The DFT code (rVV10) run on Cu at the B site of silica chabazite containing 3 Ge finished: binding of N2 = 71.4 kJ/mol, binding of CO2 = 43.4 kJ/mol, density = 1.91 g/cm³, largest sphere that passes = 3.2 Å